{"formula": "post-perovskite IrCaO₃", "xc": "r2SCAN", "modulus of rigidity [GPa]": 82, "Young's modulus [GPa]": 214}
{"formula": "Ti₁₂Sn₃O₃₂N", "sg": "C2", "xc": "r2SCANh", "remark": "the magnetic order is undecided", "net magnetic moment μ [Bohr magnetons per atom]": 0.02}